ZnPSe3 (R-3) by HSE06+D3 -> average volume per atom 23.2 Å³/atom
SnGe7C2 (I-4m2), biaxially strained by -1% in the (100) plane by HSE06 -> average volume per atom 19.0 Å³/atom